| Crystal | Space group | Functional | Result |
|---|---|---|---|
| FePd4Ag2 | R-3m | r2SCAN with spin–orbit coupling | magneto-crystalline anisotropy energy density K_MCA -0.020 MJ/m³; magnetocrystalline energy -0.013 meV per magnetic atom |
| Mg2PtSn2 | C2/m | DFT (r2SCAN) | EFG tensor eigenvalue V_zz for Pt -12.6 ×10²¹ V/m²; (V_xx − V_yy)/V_zz at the Pt site 0.38 |